Computed values

Within r2SCAN, Fe$_{2}$B in P$\bar{6}$2m is found to have a calculated density of 7.34 g/cm^3, an energy above the lowest-energy combination of other phases of 78 meV/atom, a cohesive energy (E$_{coh}$) of 5.34 eV/atom and a total DOS at the Fermi energy of 0.66 per eV per atom. In experiments on Fe2B (I4/mcm), the density is 7.43 g/cm³.
beta-MgCl$_{2}$ was studied in r2SCAN+rVV10, where its calculated density equals 2.39 g/cm^3, its energy above the lowest-energy combination of other phases equals -1445 meV/atom and its cohesive energy (E$_{coh}$) equals 3.71 eV/atom. In the lab, MgCl2 (R-3m) shows a density of 2.3 g/cm³ (298 K) and a cohesive energy of 246.88 kcal/mol (single crystal, atomization enthalpy at 298.15 K).
PdInSn in P42/mmc was studied in r2SCAN, where its calculated density equals 8.48 g/cm^3, its energy above the lowest-energy combination of other phases equals -15 meV/atom, its cohesive energy (E$_{coh}$) equals 3.67 eV/atom and its total DOS at the Fermi energy equals 0.32 per eV per atom.
Within r2SCAN, Ba$_{3}$Sr$_{4}$Ge$_{13}$ in P2$_{1}$/m is found to have a calculated density of 5.26 g/cm^3, a cohesive energy (E$_{coh}$) of 3.75 eV/atom and a total DOS at the Fermi energy of 0.17 per eV per atom.